DFT results

ZnNiGeO4 (space group P4122) by r²SCAN+U -> hole effective mass in the ab plane 7.0 m0, m*_h,∥c 2.8 m0
Fr2PBr5 (space group I4mm) by r²SCAN+rVV10 -> hole effective mass in the ab plane 1.4 m0
C40H32N2O4 (space group P-1) by r²SCAN+rVV10 -> hole effective mass at 7° from [1−1−1] 2.2 m0, hole effective mass at 16° from [1−11] 6.3 m0, hole effective mass at 13° from [110] 39 m0
Eu6UO12 (space group R-3) by r2SCAN meta-GGA -> hole effective mass in the ab plane 6.5 m0, m*_h,∥c 8.5 m0
CsPuP2S7 (space group P21/c) by r²SCAN+rVV10 -> m*_h,∥c 31 m0
Na4Au2SbP (space group Amm2) by r2SCAN meta-GGA -> hole mass along the a-axis 0.21 m0, effective hole mass parallel to b 0.84 m0, m*_h,∥c 1.3 m0
NaLi2InBr6 (space group R3) by r²SCAN+rVV10 -> hole effective mass in the ab plane 4.2 m0, m*_h,∥c 3.9 m0
Ca4BiO(PO4)3 (space group P21/m) by r2SCAN meta-GGA -> effective hole mass parallel to b 1.4 m0, hole effective mass at 3° from [101] 1.7 m0, hole effective mass at 4° from [10−1] 23 m0